Computed values

- zincite (zinc monoxide), N_O defect, charge +2, spin 1/2, about Cs symmetry, nucleus: Zn with 4 O at 1.92 to 2.00 Å, 2.68 Å from the atom with the most spin: DD-PBE0 on HSE06 geometries (remark: this charge is never the stable one) CQ(⁶⁷Zn) 27.2 MHz, Voronoi atomic spin population ρ 0.002 electrons
- monoclinic indium gallium zinc oxide in P2/m, V_In-W_In, Ga and Zn ordered in rows, charge +1, spin 1/2, on the In site with 6 O at a mean 2.19 Å and the In site with 6 O at a mean 2.19 Å, about C1 symmetry, nucleus: Zn with 5 O at 1.97 to 2.20 Å, 2.02 Å from the atom with the most spin: HSE06 CQ(⁶⁷Zn) -6.49 MHz, EFG asymmetry parameter η 0.80, Voronoi atomic spin population ρ 0.006 electrons, local s-channel spin population (PAW-sphere projection) -0.004 electrons, l = 1 component of the spin population in the atom's PAW sphere -0.004 electrons, d-orbital spin population in the atom's PAW sphere 0.014 electrons